PtCu (C2) (-2.4% biaxial strain in the (100) plane) was studied in EAM (force field), where its cell volume per atom equals 12.5 Å3/atom.

Within DFT-r2SCAN, TlPbI2Br (Pmmm) (at 2 GPa) is found to have a longest Br–neighbour distance in the first coordination sphere of 2.809 angstrom and a volume strain ε_V of -9.049 %.

Sr2CaBi2 (Cmc21) (+1% biaxial strain in the (001) plane) was studied in DFT-r2SCAN (remark: doubtful: it relaxed to a cell whose proportions differ from the given one's by over 8%), where its cell volume per atom equals 39.6 Å3/atom.

Ni2AgCu2Al5 (C2/m) was studied in SevenNet-0 (machine-learned potential) (remark: without LO-TO splitting), where its highest-frequency Γ mode without LO–TO splitting equals 357 cm^-1.

Within DFT-HSE06, Pt3ZrO (Pm-3m) is found to have a calculated bandgap energy of 0.00 eV.

Within BEEF-vdW, KGaPbS4 (I-4) (on the lattice of KGaSnS4) is found to have an electron band mass of 0.79 m_e.

Cs2RhI5 (P4/mmm) was studied in DFT-r2SCAN, where its cell volume per atom equals 45.9 Å3/atom.

Sr2Fe2CP2 (C2/m) was studied in PET-OMat-S (machine-learned potential), where its cell volume per atom equals 17.5 Å3/atom.

Ag2ScAlSTe3 (P1) was studied in DFT (LDA), where its calculated bandgap energy equals 1.22 eV.

Ti5Mo3 (P4/mmm) was studied in DFT-HSE06, where its cell volume per atom equals 16.3 Å3/atom.

Within OFR2, ordered Zn0.25Hg0.75S (R3m) (remark: doubtful: it includes the strain energy of another functional's geometry) is found to have a formation energy from the elements of -0.35 eV/atom.

Co3Ni (P63/mmc) (-2.4% uniaxial strain along [1-100], other dimensions held) was studied in MACE-MPA-0 (machine-learned potential), where its strain energy per atom equals 7.827 meV/atom and its σ_uniaxial (tensile > 0) equals -9.978 GPa.